DFT results

crystal & symmetry & case & theory & remark & result \\
\hline
Sc-Nb-Mn-Fe compound ScNbMnFe & P42/mmc, No. 131 & - & MS-PBEl & doubtful & volume per atom 14.5 A^3/atom \\
Y6As2SbBi3 & C2/m, No. 12 & at 4 GPa & DFT-r2SCAN & - & d_max from Sb to its first coordination shell 3.036 angstrom; volumetric change -5.356 % \\
Ti-Ni-Cu compound Ti3Ni2Cu & P-3m1, No. 164 & - & DFT-PBEsol & - & volume per atom 13.4 A^3/atom \\
chromium cadmium carbide Cr2CdC & Cm, No. 8 & spins parallel & DFT-PBEsol & doubtful & net magnetization 0.05 μB per atom \\